First-principles data

## AlSb (F-43m) with O replacing 3.12% of the Sb atoms (5.4×10²⁰ cm⁻³), periodic array of neutral dopants, at the undoped r2SCAN+rVV10 lattice, site symmetry 3m, no spin-orbit coupling
LAK on r²SCAN geometries results
remark: not checked against measurements
doping-induced shift of the lowest majority-spin CBM sublevel: 0.010 eV
spectral weight carried by the lowest component of the split majority-spin conduction band edge: 78 %
doping-induced shift of the second-lowest majority-spin CBM sublevel: 0.244 eV
spectral weight of the second-lowest level into which the conduction band edge splits, majority spin: 9 %